Calculated properties

We ran RPBE ΔSCF on r²SCAN+rVV10 geometries on a surface Ir atom (bonded to 9 Ir, and to C of the adsorbate; 0.1 Å above the adsorbate-free surface's top heavy atom) beside the adsorbed product of the step Cu(acac)2 → Cu(acac)* + acac* on bare Ir(111) slab (θ = 0.98 nm⁻²) (remark: its lab check passed, but had no case like this; the product may have lower forms) and found that its Ir 4f7/2 core-level binding energy relative to EF (calibrated against one experimental peak) is 60.56 eV and its ΔBE(Ir 4f7/2) vs. the substrate peak is -0.25 eV.

When the gas-phase oxidative addition TaHCp2 + CH4 → TaH2(CH3)Cp2 is calculated with transition-state theory with Eckart tunneling on ωB97M-V//ωB97X-D3(BJ) (remark: this method missed its lab check on rates; needs a change of spin, so may be far slower; may be far slower at low pressure; strong spin-orbit coupling is left out), the log₁₀ k∞ at 100 °C (singlet PES, k∞ in cm³ molec⁻¹ s⁻¹) is -19.1, the log₁₀ k∞ at 200 °C (singlet PES, k∞ in cm³ molec⁻¹ s⁻¹) is -18.0, the log₁₀ k∞ at 300 °C (singlet PES, k∞ in cm³ molec⁻¹ s⁻¹) is -17.2 and the log₁₀ k∞ at 400 °C (singlet PES, k∞ in cm³ molec⁻¹ s⁻¹) is -16.7.